Calculations on the adsorbed product of the step CCTBA → CO* + C11H10Co2O5* (CCTBA dissociates at its Co-C bond) on bare TiN(100) (coverage 0.86 per nm²) with r2SCAN on r2SCAN+rVV10 geometries (remark: the product may have lower forms) yield a Φ_(surface+adsorbate) of 4.05 eV.
Calculations on the adsorbed product of the step SiMe3(NMe2) → SiMe3* + NMe2* on W(110), with half a layer of O in threefold hollows (2×1) (coverage 0.88 per nm²) with r2SCAN on r2SCAN+rVV10 geometries (remark: the product may have lower forms) yield a Φ_(surface+adsorbate) of 3.88 eV.